{"formula": "amorphous Si2N2O with 1.7 NH2, 3.4 OH and 3.4 NH per nm²", "case": "I atom (bonded to Hf) of intact adsorbed HfI4, coverage 0.85 per nm²", "xc": "r2SCAN ΔSCF on r2SCAN+rVV10 geometries", "remark": "its lab check passed, but had no case like this; one small patch, and a learned potential made the glass; the surface is metastable, as it has a lower form; a bond of the surface opens", "I 3d5/2 core-level binding energy (CLBE, from the surface's pre-adsorption vacuum level, aligned to one measured peak) [eV]": 623.07}
{"formula": "HCHO* → HCO* + H* on Mo(110) already carrying 4.5 × 10¹⁴ N(CH₃)₂/cm²", "case": "1.12 nm² cell", "xc": "RPBE//rev-vdW-DF2", "remark": "the layer rearranges into a higher form than its reference, and a lower one may exist; any barrier to entering the layer is left out", "transition-state energy referenced to the vapour-phase reactant [eV]": -0.17}
{"formula": "In₂O₃ (cubic, Ia-3) with a substitutional F content of 4.8×10²⁰/cm³ (1.04% of O lattice sites)", "case": "periodic array of neutral dopants, at the undoped r2SCAN lattice, no spin-orbit coupling", "xc": "r2SCAN", "remark": "not checked against measurements", "change in energy with doping of the lowest level arising from valence band edge splitting [eV]": -0.143, "spectral weight in the lowest-energy level arising from valence band edge splitting [%]": 7, "doping-induced shift of the second-lowest VBM-derived level [eV]": -0.005, "spectral weight of the second-lowest VBM-derived level [%]": 91}
{"formula": "hexagonal lanthanum sesquioxide", "sg": "P-3m1", "case": "Zr_La–Hᵢ, charge 0, C1 but nearly Cs symmetry, local vibrational mode: the highest of 5", "xc": "RPBE at r2SCAN's lattice", "remark": "the structure may be metastable in r2SCAN", "harmonic vibrational frequency (70-site supercell, single k-point) [cm^-1]": 1057}
{"formula": "In-Ga-O in the amorphous phase (In:Ga at. ratio 1:5)", "case": "O atom (bonded to 1 In and 2 Ga; 3.00 Å from the defect) at interstitial H (charge -1; as a hydroxyl; nearest metals Ga at 2.4 Å, In at 2.6 Å, Ga at 2.6 Å, Ga at 2.9 Å and In at 3.2 Å)", "xc": "r2SCAN", "remark": "not checked against measurements; a learned potential made the glass; metals trap two of the electrons, and in HSE06 such forms are almost never as stable as charge +1; includes a lasting rearrangement of the glass; without the cell's charged background, about 0.2 eV higher per unit of positive charge; with the core hole its sign may differ", "O 1s BE shift (initial state only) vs. mean O BE of the defect-free film [eV]": 0.26, "initial-state chemical shift of the O 1s XPS binding energy from the same atom's defect-free value [eV]": -0.44}
{"formula": "hafnon (hafnium(IV) silicate)", "case": "point defect Er_Hf", "xc": "DD-RSH-CAM", "remark": "a lower state may be missing; a charge may not be stable; this method missed its lab check on levels", "E_ZPL (electron capture, initial charge 0) [eV]": 7.41, "d_FC (electron capture, initial charge state 0) [eV]": 1.46, "mean phonon energy ħω for electron capture at q = 0 [meV]": 77, "lower bound to the Huang-Rhys S factor for electron capture at a centre in charge state 0": 19.0, "classical ΔE_b for nonradiative electron capture at charge 0 [eV]": 6.06, "emission peak energy for radiative electron capture in charge state 0 [eV]": 5.95}
{"formula": "Ni₂Al₃", "sg": "P-3m1", "case": "diffusion of interstitial I, at rest I takes a site of Al and pushes that atom out, in the fastest direction, along [001]", "xc": "PBEsol + harmonic transition-state theory on rescaled r2SCAN geometries and vibrations", "remark": "not checked against measurements; the lowest interstitial has a host atom off its site, which may take a high barrier to reach; in the undisturbed crystal it would dissolve less, bind to vacancies much more strongly and perhaps move faster; one saddle of the network is mostly a move of host atoms, with an assumed prefactor; most of the impurity would be trapped at vacancies, so a measured diffusivity would be lower; reaching this path from the most stable site may cost more", "log₁₀ D (D in m²/s) at 100 °C": -23.4, "log₁₀ D (D in m²/s) at 400 °C": -16.2, "log₁₀ D (D in m²/s) at 800 °C": -12.9, "diffusion E_a (local Arrhenius slope, 400 °C) [eV]": 1.18, "log10 of the diffusion pre-exponential factor D_0 (m²/s) at 400 °C": -7.4}
{"formula": "wurtzite zinc monoxide", "case": "point defect Pb_Zn, in its lowest form at each charge", "xc": "DD-r2SCAN", "remark": "not checked against measurements", "relaxation volume for q = +1, E_F at the VBM [Å3]": 13.5, "charge-state +1 relaxation volume, Fermi level pinned to the conduction band edge [Å3]": 16.0, "formation energy shift per percent of tensile biaxial (001) strain, q = +1, at E_F = E_V [meV/%]": -146, "strain coefficient of the formation energy for uniaxial stress along [100], tension positive, charge state q = +1, E_F = VBM [meV/%]": -40}
{"formula": "the gas-phase dissociative ionization e⁻ + ZrF(NMe2) → ZrF + NMe2⁺ (rearranged) + 2 e⁻", "xc": "B2GP-PLYP-D3(BJ)//ωB97X-D3(BJ)", "remark": "not checked against measurements; a ground state's spin is unsure; spin-contaminated", "thermochemical reaction threshold ΔE(0 K) [eV]": 9.64}
{"formula": "α-cristobalite SiO₂(101) with a single-silanol density of 4.9 nm⁻²", "case": "band of the Si-O stretch of O bonded to Mo and Si (mixed with the Mo-O stretch of O bonded to Mo and Si; one mode per cell) at the reacting site after the step O-Mo(NMe2)3* → O-MoH(NMe2)2* + MeN=CH2 (earlier: Mo(NMe2)4 binds at O-H and loses NMe2 as HNMe2), 1.6 nm² cell", "xc": "r2SCAN+rVV10", "remark": "such values missed their lab check in r2SCAN+rVV10; the product may have lower forms", "band position (harmonic approximation) [cm^-1]": 1033, "ν̃_harm with H replaced by ²H [cm^-1]": 1023}
{"formula": "ferroelectric lithium metatantalate", "case": "point defect Ce_Li, with the pure elements as reservoirs", "xc": "rev-vdW-DF2 with HSE06 band edges", "remark": "not checked against measurements", "formation energy with the Fermi level at midgap [eV]": -3.52, "ground-state defect charge for E_F − E_V = E_g/2 [e]": 3}
{"formula": "ZB ZnS(110) at a coverage of 1 H₂S per top-layer Zn (2/3 as H₂S*, 1/3 as SH* + H*)", "case": "band of the less bonded S-H stretch of hydrogen-bonded SH2 bonded to Zn (the lower in wavenumber of 2 such; one mode per cell) at the reacting site after the step S-H* + SiMe3(NMe2) → S-SiMe3* + HNMe2, 1.2 nm² cell", "xc": "PBEsol", "remark": "the product may have lower forms", "average length of the stretching bonds [Å]": 1.383}
{"formula": "a shorted capacitor of wurtzite AlN (0001) between Pt(111) electrodes", "case": "8 cation planes thick, fcc Pt strained to fit the film, single domain, with 1/3 F added for each outermost cation at its top interface, polarized away from the top interface, planes counted from the interface that the polarization points away from", "xc": "r2SCAN+rVV10", "remark": "not checked against measurements; an interface reacted", "layer-projected DOS at the Fermi energy, cation layer 7 [per eV per cation]": 0.0030, "layer-projected DOS at the Fermi energy, cation layer 8 [per eV per cation]": 0.0070}
{"formula": "additional F atom in a-Cu₅₀Ta₅₀", "case": "in one cell, at the highest saddle of the easiest endless path, with nearby atoms Cu 2.05, Ta 2.06, Cu 2.38 Å away, without zero-point energy", "xc": "r2SCAN", "remark": "not checked against measurements; for H in metallic glasses such barriers are mostly above the measured ones; a learned potential made the glass", "E_a,perm (per atom, vs. F₂ gas) [eV]": -1.11, "activation energy of the diffusion coefficient [eV]": 1.19}
{"formula": "bare Au(111)", "case": "etch step CH3F(g) → CH3 (on 1 Au) + F (on 2 Au) (CH3F breaking its C-F bond), 1.16 nm² cell", "xc": "rev-vdW-DF2//r2SCAN+rVV10", "remark": "not checked against measurements; a structure isn't fully relaxed", "forward activation barrier starting from the adsorbed reactant [eV]": 2.09, "transition-state energy relative to the separated reactants [eV]": 1.93, "E_a,rev [eV]": 1.18, "overall barrier (largest rise from any state to a later one) [eV]": 2.09}
{"formula": "niobium subnitride", "sg": "P-31m", "case": "diffusion of interstitial Au", "xc": "r2SCAN", "Bader charge of Au in the lowest-energy configuration [e]": -1.51, "magnetic moment of Au in the lowest-energy state [μB]": 0, "ground-state relaxation volume [Å3]": 22.7, "closest Au-Nb contact in the lowest-energy structure [Å]": 2.40, "closest Au-N contact in the lowest-energy structure [Å]": 2.87}
{"formula": "Ti in place of an interfacial Al atom in the Al₃Sc(111)/Ru(0001) coincidence cell", "case": "one solute atom per 0.87 nm², matched at 3:13 surface cells, rotated by 16.1°, Ru strained by 2.7% and 2.7%", "xc": "PBEsol", "remark": "the same calculation in r2SCAN missed its lab check; an idealized interface, with no sites tried inside the Ru; the conductor would break within itself first", "Rice-Wang strengthening energy per solute atom (positive = strengthening, negative = embrittling), solute remaining on the Ru surface [eV]": 0.23}
{"formula": "ordered Ga₀.₇₅Al₀.₂₅P", "sg": "P-43m", "case": "point defect Sr_Al, an ordered alloy", "xc": "r2SCAN with HSE06 band edges", "remark": "such peaks were too low in GaN; this method missed its lab check on levels", "emission peak energy for radiative electron capture in charge state 0 [eV]": 1.25}
{"formula": "Ga-Zn-O in the amorphous phase (Ga:Zn at. ratio 1:2)", "case": "O atom (bonded to 1 Ga and 2 Zn; 2.09 Å from the defect) at interstitial H (charge -1; as a hydroxyl; nearest metals Ga at 2.3 Å, Zn at 2.4 Å, Zn at 2.6 Å, Zn at 2.7 Å and Zn at 3.0 Å)", "xc": "r2SCAN", "remark": "not checked against measurements; a learned potential made the glass; metals trap two of the electrons, and in HSE06 such forms are almost never as stable as charge +1; includes a lasting rearrangement of the glass; without the cell's charged background, about 0.2 eV higher per unit of positive charge; with the core hole its sign may differ", "O 1s BE shift (initial state only) vs. mean O BE of the defect-free film [eV]": -0.36, "initial-state chemical shift of the O 1s XPS binding energy from the same atom's defect-free value [eV]": 0.32}
{"formula": "nickel disilicide", "sg": "Fm-3m", "case": "point defect Ti_Si, rich limits set by the pure elements or spontaneous vacancies, ignoring other compounds", "xc": "r2SCAN", "remark": "not checked against measurements", "solution energy of Ti under Ni-rich conditions, relative to bulk Ti [eV]": -0.83, "solution energy of Ti under Si-rich conditions, relative to bulk Ti [eV]": -0.66}
{"formula": "anatase TiO₂(101) fluorinated to 5.2 terminal and 5.2 bridging F per nm²", "case": "surface Ti atom (bonded to F and 4 O, and to O of the adsorbate; 1.8 Å below the adsorbate-free surface's top heavy atom) beside reacted MoO2Cl2 (turned into Cl2FMoO2 (with F from the slab, on F and Ti)), coverage 0.86 per nm²", "xc": "r2SCAN ΔSCF on r2SCAN+rVV10 geometries", "remark": "its lab check passed, but had no case like this; its calibration, in a metal, may not carry over; other products may be lower; less sure, as electrons probably drifted into a level that the hole pulls down; functionals disagree widely; less sure for a transition metal in a compound", "Ti 2p3/2 core-level binding energy (CLBE, from the surface's pre-adsorption vacuum level, aligned to one measured peak) [eV]": 465.42}
{"formula": "non-crystalline In₂O₃", "case": "O atom (bonded to 4 In; 3.26 Å from the defect) at an O vacancy (charge +2; the missing O was bonded to 3 In; nearest metals In at 2.3 Å, In at 2.3 Å, In at 2.6 Å, In at 3.0 Å and In at 3.5 Å)", "xc": "r2SCAN", "remark": "such values missed their lab check; a learned potential made the glass; includes a lasting rearrangement of the glass", "¹⁷O quadrupole coupling constant (C_Q) [MHz]": 2.95, "asymmetry parameter η of the electric field gradient tensor": 0.42}
{"formula": "Ge(100)-(2×1), with one H on each dimer atom, after replacing 4.7 H per nm² by Cl", "case": "1.28 nm² cell", "xc": "r2SCAN+rVV10", "⟨q_Bader⟩, added Cl, CN_Ge = 1 [e]": -0.53, "r(Cl-Ge), average bond length for added Cl atoms bonded to 1 Ge [Å]": 2.160}
{"formula": "a shorted capacitor of tetragonal (P4mm) BaTiO3 (001) between Pt(001) electrodes", "case": "17 cation planes thick, ending in TiO2, fcc Pt strained to fit the film, abrupt single-domain model, with Hf in place of all the outermost cations at its top interface, polarized toward the top interface, reached by spontaneous reversal from the opposite polarity", "xc": "LDA on r2SCAN+rVV10 geometries", "remark": "not checked against measurements; a band edge may be pinned at the Fermi level", "electric field across the film thickness (negative when opposing the polarisation) [MV/cm]": 0.2}